Ir incorporated on the Mg sublattice in lithium niobate-type MgTiO3 (site fraction 1/8) was studied in DD-RSH-CAM, where its calculated widest DOS gap near the Fermi level EF equals 3.651 eV, its calculated energy gap between occupied and unoccupied states equals 0.000 eV, its net spin magnetic moment per cell equals 1 μ_B and its highest spin magnetic moment among all atomic sites equals 0.152 μ_B. When undoped MgTiO3 (R-3) is measured, the band gap is 3.7 eV (298 K). A neutral S vacancy (site 1 of 2) in Sb6S2Se4Te3 in P1 (30-atom cell) was studied in TASK, where its calculated widest DOS gap near the Fermi level EF equals 0.480 eV and its calculated energy gap between occupied and unoccupied states equals 0.480 eV. S incorporated on the O sublattice in SrHOBr in No. 12 (site fraction 1/8) was studied in evGW@r2SCAN, where its calculated widest DOS gap near the Fermi level EF equals 6.904 eV and its calculated energy gap between occupied and unoccupied states equals 6.904 eV. Ca substituting for Ba in BaCdP2O7 in P-1 (1 in 4) was studied in DD-RSH-CAM, where its calculated widest DOS gap near the Fermi level EF equals 8.161 eV and its calculated energy gap between occupied and unoccupied states equals 8.161 eV. GdCuO2 in No. 194 was studied in OFR2, where its calculated widest DOS gap near the Fermi level EF equals 2.352 eV and its calculated energy gap between occupied and unoccupied states equals 2.352 eV. Within HSEsol, P2WO8 in No. 2 is found to have a calculated widest DOS gap near the Fermi level EF of 3.570 eV and a calculated energy gap between occupied and unoccupied states of 3.570 eV. Pd incorporated on the Zr sublattice in tetragonal ZrO2 (site fraction 1/16) was studied in PBE0, where its calculated widest DOS gap near the Fermi level EF equals 4.357 eV and its calculated energy gap between occupied and unoccupied states equals 4.357 eV. Experiment gives undoped ZrO2 (tetragonal, P42/nmc) a band gap of 5.8 eV. Within HSE06, Ti incorporated on the Al sublattice (site 6 of 6) in Al3PAsSb in No. 1 (site fraction 1/24) is found to have a calculated widest DOS gap near the Fermi level EF of 1.309 eV, a calculated energy gap between occupied and unoccupied states of 1.309 eV, a net spin magnetic moment per cell of 1 μ_B and a highest spin magnetic moment among all atomic sites of 0.894 μ_B.